| crystal | symmetry | functional | result |
|---|---|---|---|
| ordered BaHf0.5Ti0.5O3 | P4mm, #99 | r2SCAN | volume per atom 14 A^3/atom |
| CdY3N | Imma, #74 | r2SCAN | volume per atom 22 A^3/atom |
| Pd21Mn11 | P4/mmm, #123 | r2SCAN | elastic shear modulus 61 GPa; E-modulus 161 GPa |
| AlZnON | Pmc2_1, #26 | DD-RSH-CAM with spin-orbit coupling | calculated bandgap energy 4.5 eV |